When an Al atom (in C3H7AlO; bonded to O, and to 3 O of the surface) of the adsorbed product of the step O-H* + O-AlMe(OiPr)* → (O)2Al(OiPr)* + CH4 (earlier: AlMe2(OiPr) monomer binds at O-H and loses Me as CH4) on amorphous SiO2 with 4.1 OH per nm² (coverage 0.69 per nm²) is calculated with HSE06 ΔSCF on r²SCAN+rVV10 geometries (remark: not checked against measurements; one small patch, and a learned potential made the glass; the surface is metastable, as it has a lower form; the product may have lower forms), the ΔE$_{b}$(Al 2p3/2) relative to the Al site with bonds to O and 2 C in an isolated Me2Al(OiPr) molecule is 1.04 eV.
When the aqueous cleavage of the Si-N bond of Si(CH3)(OH)2-NHSiH3 (a cluster model of SiCN) by water (helped by H3PO4) (3 further explicit waters, etchant at 1 mol/L, associative path) is calculated with ωB97M-V/SMD//B3LYP-D4 (remark: this method missed its lab check; ωB97M-V's Si-N barriers are far below those from measured etch rates), the gas-phase electronic component of the free-energy barrier at 25 °C is -53.4 kJ mol⁻¹, the solvation part of ΔG$_{act}$ (continuum model, T = 25 °C) is 17.3 kJ mol⁻¹, the ΔZPE‡ at 25 °C is 18.9 kJ mol⁻¹, the ΔH$_{therm}$ contribution to ΔG‡(25 °C) is -4.0 kJ mol⁻¹ and the −TΔ‡S (25 °C) is 65.7 kJ mol⁻¹.